DFT results

We ran r2SCAN+rVV10 on a two-dimensional crystal of WSSe [P-3m1] (4-layer) and found that its ionization potential is 5.4 eV.

When the (11-20) surface plane of In2AlSbAs2 [P3m1] (film thickness 6.6 Å) is calculated with DFT-HSE06, the ionization potential is 5.4 eV.

We ran PBE+D3(BJ) on a two-dimensional crystal of TiSSe [R3m] (layer count 1) and found that its ionization potential is 6.2 eV.

We ran PW91 on the (010) surface of BaSe2 [C2/c] (12.0 Å film) and found that its ionization potential is 4.0 eV.

When the (11-20) surface plane of Sn2GeSeTe2 [P3m1] (film thickness 4.3 Å) is calculated with HSE06@PBE, the ionization potential is 4.8 eV.

When a two-dimensional crystal of WMoO6 [Pmn21] (2-layer) is calculated with DFT (LDA), the ionization potential is 9.1 eV.

We ran RPBE on the (001) surface plane of HfZrO4 [P21/m] (film thickness 21.4 Å) (remark: doubtful: the cells may differ in a second way, such as a distortion that only some of them made, so their differences needn't come from the stated change) and found that its ionization potential is 5.5 eV.

When the (001) surface plane of Si (H-terminated 8.2 Å slab) is calculated with DFT-PBE, the ionization potential is 5.1 eV.

We ran DFT-PBEsol on the (101) surface plane of Ba3In2O6 [I4/mmm] (film thickness 8.2 Å) and found that its ionization potential is 4.6 eV.

We ran DFT (LDA) on the (11-20) surface plane of GaAl4Sb5 [R3m] (film thickness 6.6 Å) and found that its ionization potential is 4.9 eV.

We ran DFT-PBE on the (10-10) surface of K2Pb2Si2O7 [P-3] (14.9 Å film) and found that its ionization potential is 4.7 eV.

We ran DFT-PBEsol on the (11-20) surface plane of alpha-Li3N (film thickness 12.6 Å) and found that its ionization potential is 3.7 eV.

When the (100) surface of MgCd3HgTe5 [Imm2] (4.7 Å film) is calculated with DFT (LDA), the ionization potential is 5.5 eV.

We ran optB88-vdW on the (010) surface of Ge2Sb2Te5 [Cm] (12.0 Å film) and found that its ionization potential is 4.6 eV.

When the (110) surface plane of zinc-blende BP (film thickness 11.3 Å) is calculated with WC, the ionization potential is 5.4 eV.

We ran BLYP on the (111) surface plane of cubic Ag2O (film thickness 8.1 Å) and found that its ionization potential is 4.9 eV.